Simulation summary

## TiSi₂N₄ (P-3m1, #164), neutral V_N center
DFT-r2SCAN results
change of the net moment by a vacancy: 0.00 μB

## GeSi2N4 (P21/m), interstitial He
DFT-r2SCAN results
binding energy of one added He atom: -0.37 eV
volume that one added He atom takes up: 0.7 Å³
change of the cell's net moment with one He atom added: 0.00 μB

## Eu₃Pt₂ (R-3, #148)
DFT-r2SCAN results
formation energy: -0.95 eV/atom

## Sc₄Zr₂SiN₈ (C2/m, #12)
DFT-r2SCAN results
magnetic moment: 0.00 μB/atom

## TiSi₅O₁₂ (C2, #5)
DFT-r2SCAN results
formation energy: -3.03 eV/atom

## TiCo₆Ge₆ (P6/mmm, #191), (0001) face
DFT-r2SCAN results
work function: 4.96 eV

## Cs2Ni33Ge15 (P-3m1)
r²SCAN+rVV10 results
formation energy: -0.24 eV/atom

## NaTcO₃ (P2₁/m, #11)
DFT-r2SCAN results
shear modulus: 70 GPa
Young's modulus: 174 GPa